We ran r2SCAN+rVV10 on a surface In atom (bonded to 3 O and 3 F; 1.9 Å below the surface's top heavy atom; one of 3 alike) of fluorinated bixbyite In2O3(111) at a coverage of 10.1 F atoms nm⁻² (remark: one of several forms of this termination) and found that its shortest bond length In-O is 2.06 Å, its longest bond length In-O is 2.13 Å, its shortest bond length In-F is 2.16 Å and its longest bond length In-F is 2.26 Å.
We ran r2SCAN+rVV10 on a surface In atom (bonded to 4 O, and to I of the adsorbate; 0.7 Å below the adsorbate-free surface's top heavy atom) beside reacted SiH2I2 (split into SiH2 (on O), I (on Zn) and I (on In)) on a-InGaZnO4 (6.9 OH/nm²) (coverage 0.86 per nm²) (remark: one small patch, and a learned potential made the glass; the surface is metastable, as it has a lower form; other products may be lower) and found that its shortest bond length In-O is 2.05 Å, its longest bond length In-O is 2.33 Å and its bond length In-I (to the adsorbate) is 2.74 Å.